DFT results

We ran rev-vdW-DF2//r²SCAN+rVV10 on the ligand transfer F* + B(CH3)3 → CH3* + BF(CH3)2, which hands CH3 to a top Al atom (originally bonded to 3 O and 3 F) on fluorinated α-Al2O3(0001), θ(F) = 15.3 nm⁻² (periodic surface cell, 1.37 nm² in area) (remark: not checked against measurements) and found that its adsorption energy before reaction (negative if bound) is -0.27 eV and its reaction energy (from the separated reactants to the separated products, in the surface's lowest form found) is 1.29 eV.

When the reaction Si-H* + W(NtBu)2(NMe2)2 → Si-NMe2* + WH(NtBu)2(NMe2) (ligand's swap with surface hydrogen) on Si(100)-2×1 fully terminated by H–Si–Si–H dimers (simulation box cross-sectional area: 1.18 nm2) is calculated with r²SCAN+rVV10, the change in the cell's outward dipole (at the transition state, from the surface before the step) is 0.52 e Å, the Hirshfeld charge of the reacting Si atom (at the transition state) is 0.10 e, the Hirshfeld charge of the reacting H atom (at the transition state) is -0.10 e, the Hirshfeld charge of the reacting W atom (at the transition state) is 0.84 e, the Hirshfeld charge of the reacting N atom (at the transition state) is -0.19 e and the change in the cell's outward dipole (after the step, with any gaseous product gone, from the surface before the step) is 0.18 e Å.

We ran PBE0-D3(BJ)//ωB97X-D3(BJ) on the homogeneous gas-phase protolytic reaction between Ti(OH)2I2 and H2O producing Ti(OH)3I and HI (remark: the same calculation in ωB97M-V missed its lab check on activation energies; the saddle lies below the separated products) and found that its activation enthalpy at 298 K (from separated reactants, singlet path) is 11.8 kJ/mol.

When the reaction Ir(CH2CHCH2)(CO)3(g) + 1/2 O3(g) → Ir(s) + CH2CCH2(g) + 3 CO(g) + 1/2 O2(g) + 1/2 H2O(g) is calculated with ωB97M-V with measured sublimation enthalpies (remark: this method missed its lab check), the reaction enthalpy at 298 K is 0.08 eV.

We ran HSE06 on r²SCAN geometries on cubic SiC (3C, F-43m) with 3.12% of the carbon atoms replaced by titanium (1.5×10²¹ cm⁻³) (neutral dopants in a periodic supercell, lattice constants fixed at the undoped r2SCAN values, 3m site symmetry, without SOC) (remark: not checked against measurements) and found that its calculated mean energy of the third-lowest impurity band in the gap (above the valence band edge) is 2.03 eV, its calculated bottom of the third-lowest impurity band in the gap (above the valence band edge) is 1.68 eV, its calculated top of the third-lowest impurity band in the gap (above the valence band edge) is 2.10 eV, its filling of the third-lowest impurity band in the gap is 100 %, its share on Ti of the third-lowest impurity band in the gap is 43 % and its share on Ti's neighbors of the third-lowest impurity band in the gap is 23 %.

When SiH3Cl(ads) → SiH2Cl(ads) + H(ads) on WSi2(112) (tetragonal, Si termination, Br precoverage 6.4 nm⁻²) (slab area 1.24 × 10⁻¹⁴ cm² per cell) is calculated with RPBE//rev-vdW-DF2 (remark: the surface itself rearranges; the layer has a lower arrangement that the search missed; the layer rearranges into a higher form than its reference, and a lower one may exist; the reactant is unbound in this method, so this means little), the activation barrier from the adsorbed reactant is 1.86 eV.

When the reaction Al(N(CH3)2)2* → Al(N(CH3)2)* + N(CH3)2* on Al-terminated θ-CuAl2(001) precovered with 13.7 O per nm² (slab area 1.46 × 10⁻¹⁴ cm² per cell) is calculated with harmonic transition-state theory on r²SCAN+rVV10//rev-vdW-DF2 (remark: the same calculation in rev-vdW-DF2 missed its lab check on clean surfaces' barriers; the surface itself rearranges; the layer rearranges into a lower form than its reference; the layer has a lower arrangement that the search missed; the saddle has no imaginary mode on a rigid slab; counts from the reactant's rearranged layer; may include a further rebuilding of the surface), the log10 of the forward rate constant in s⁻¹ (200 °C) is 12.1, the log10 of the forward rate constant in s⁻¹ (300 °C) is 12.3 and the log10 of the forward rate constant in s⁻¹ (400 °C) is 12.4.

We ran r2SCAN on Nb-doped Σ13 (31-40)[0001] symmetric tilt grain boundary in hcp Ru (1 solute atom per 0.83 nm²) (remark: not checked against measurements; the host has moments that may be an artifact) and found that its free-surface segregation energy from a substitutional site in bulk Ru (negative if bound) (solute left where the cleavage finds it) is -0.58 eV.

When the transition state for acid hydrolysis of the Ti-O bond of Ti(OH)3-OTi(OH)3 (a TiO2 cluster model) by H3O⁺ in water (2 further explicit waters, etchant at 1 mol/L, hydrolysis; at this point: Ti-O breaks) is calculated with ωB97M-V/SMD//B3LYP-D4, the Ti-O Wiberg bond order (bond to the leaving group) is 0.04, the intrinsic atomic orbital charge on the central Ti is 1.55 e and the intrinsic atomic orbital charge on the leaving O is -0.75 e.

We ran RPBE on silicon carbide (P63mc, no. 186) (B4 structure, fully relaxed (pure) shear in the (0001)[2-1-10] system) (remark: not checked against measurements) and found that its engineering shear strain at the peak stress is 31.5 %.

When Ta on Al's site in wurtzite AlN (P63mc) (net spin 1 μB at charge +1 and 2 μB at charge 0) is calculated with r2SCAN (remark: the carrier changes its orbital on the way; from an extrapolated curve; such barriers missed their lab check, and real ones can be far lower), the classical capture barrier from the configuration-coordinate curves (hole capture at charge 0) is 2.44 eV.

We ran harmonic transition-state theory on rev-vdW-DF2 on the reaction NiCl2* → NiCl* + Cl* on Ni/Si-terminated NiSi(111) precovered with 6.9 Cl per nm² (1.16 nm² cell) (remark: this method missed its lab check on clean surfaces' barriers; the layer rearranges into a higher form than its reference, and a lower one may exist; the saddle has no imaginary mode on a rigid slab) and found that its log10 of the forward rate constant in s⁻¹ (200 °C) is 6.7, its log10 of the forward rate constant in s⁻¹ (300 °C) is 7.7, its log10 of the forward rate constant in s⁻¹ (400 °C) is 8.4 and its log10 of the backward rate constant in s⁻¹ (300 °C, per site at unit coverages) is 2.9.

We ran ωB97M-V//r²SCAN+rVV10 on the etch step (*O)2Si(OH)2 + HF(g) + NH3(g) → (*O)2SiF(OH) + H2O(g) + NH3(g) (HF replacing OH, with NH3 as the proton's relay) on α-quartz SiO2(0001) with a geminal silanol density of 9.7 × 10^14 OH/cm² (periodic surface cell, 1.44 nm² in area) (remark: not checked against measurements; a proton is already shared or passed in the adsorbed state) and found that its co-adsorption energy of both molecules before reaction (negative if bound) is -1.15 eV.

When Pca2₁ Hf0.5Zr0.5O2 with Sc on 9.38% and P on 9.38% of the cation sites (stress-free, Hf13Zr13Sc3P3O64 SQS supercell, one configuration) is calculated with PBEsol (remark: not checked against measurements), the lattice constant a is 5.282 Å, the lattice constant b is 5.002 Å and the lattice constant c is 5.047 Å.

We ran r2SCAN on magnesium-site titanium in rock-salt magnesium oxide (defect charge +1, spin magnetic moment 1 μ_B) and found that its displacement of Ti from the lattice site is 0.00 Å.

We ran r²SCAN+rVV10 on fluorinated HfO2(-111) (monoclinic, rearranged, with F) + 3.1 adsorbed HF per nm² (periodic surface cell, 1.31 nm² in area) (remark: a rebuilt layer, which a real surface needn't reach; from a provisional projection) and found that its mean ICOHP of the intact back bonds to O before the modification (lifted surface Hf bonded to 1 F of the added atoms) is -5.61 eV and its mean ICOHP of the intact back bonds to O after the modification (lifted surface Hf bonded to 1 F of the added atoms) is -4.39 eV.

We ran HSE06-D3//r²SCAN+rVV10 on SiMe3(NHSiMe3) adsorbed on fluorinated bixbyite Y2O3(111), with 3.1 bridging F per nm² (adsorbed as the whole molecule, 0.52 per square nanometre) (remark: not checked against measurements) and found that its adsorption energy (negative if bound) is -1.46 eV.

When a Ga atom (bonded to 4 O; 2.82 Å from the defect) at interstitial H (charge -1; as a hydroxyl; nearest metals Ga at 2.5 Å, Ga at 2.6 Å, Ga at 2.8 Å, Ga at 3.0 Å and Ga at 3.2 Å) in a-InGaO (In:Ga = 1:5) is calculated with r2SCAN (remark: such values missed their lab check; a learned potential made the glass; metals trap two of the electrons, and in HSE06 such forms are almost never as stable as charge +1; includes a lasting rearrangement of the glass), the quadrupole coupling C_Q of ⁷¹Ga is 12.0 MHz and the field-gradient asymmetry η is 0.16.

We ran PBEsol on HSE06 geometries on germanium-site tin next to a silicon vacancy defect in zinc-blende SiGe (F-43m, no. 216) (an ordered alloy, charge -1, spin 1/2, about Cs symmetry, nucleus: Ge with 3 Si at 2.39 to 2.45 Å and 1 Sn at 3.02 Å, with the most spin, mean of 2 alike) (remark: sensitive to the k-mesh) and found that its net spin on the atom (in its Voronoi cell) is 0.117 electrons.

When indium-site beryllium in c-indium oxide (charge +1, spin 1, on the In site with 6 O at a mean 2.19 Å, about C1 symmetry, nucleus: Be with 3 O at 1.59 to 1.66 Å, part of the defect, 2.95 Å from the atom with the most spin) is calculated with HSE06 (remark: a lower, rearranged state exists), the principal ⁹Be hyperfine value (smallest in size) is 0.24 MHz, the principal ⁹Be hyperfine value (middle in size) is 0.31 MHz and the principal ⁹Be hyperfine value (largest in size) is 0.85 MHz.

When gallium-site hafnium next to an oxygen vacancy defect in monoclinic gallium oxide (6 O around the Ga site (mean 2.00 Å) and 3 Ga around the O site (mean 1.87 Å), M = 1 μ_B for charge +2, 0 μ_B for charge +1, charge +2 in its metastable form) is calculated with DD-r²SCAN (remark: one charge is never the lowest (negative U); the pair isn't bound at some charges; the host also self-traps holes; such barriers missed their lab check, and real ones can be far lower), the classical capture barrier from the configuration-coordinate curves (hole capture at charge +1) is 0.20 eV and the Marcus capture barrier (hole capture at charge +1) is 0.11 eV.

We ran PW6B95-D3(BJ)//ωB97X-D3(BJ) on the gas-phase protolysis TaH2Cp2I + HI → TaHCp2I2 + H2 (remark: the same calculation in ωB97M-V missed its lab check on activation energies) and found that its activation enthalpy at 298 K (from separated reactants, singlet path) is 17.7 kJ/mol.

When interstitial Re in Ti2CN (I41/amd) (an ordered alloy) is calculated with RPBE on r²SCAN geometries (remark: not checked against measurements), the solution energy (against bulk Re) is 9.50 eV.

We ran ωB97M-V/SMD//B3LYP-D4 with no outer waters and a literature proton hydration energy on the aqueous equilibrium [Fe(CH2N5)(H2O)5]⁺ ⇌ [Fe(CH2N5)(OH)(H2O)4] + H⁺ (ligand, in any protonation state: 5-aminotetrazolate) (remark: this method missed its lab check; the method's mean absolute error on like measurements is 4.1 log units) and found that its pKa at 25 °C is 8.1 and its standard Gibbs energy of reaction at 25 °C is 46.1 kJ/mol.